{"compound": "trigonal MgI2 (0001) deposited on cubic Li2O (111)", "method": "r2SCAN+rVV10 with HSE06 band edges", "valence band lineup (MgI2 measured from Li2O) [eV]": -1.78, "conduction band lineup (MgI2 measured from Li2O) [eV]": -4.30}